Measurements on unstrained MnAu2Al (L2_1, Fm-3m) find a saturation moment per atom of 1.05 μB. TM predicts that MnAu2Al [Pmmm] (on the lattice of MnAu2Ga) has a net spin moment of 0.00 μB per atom.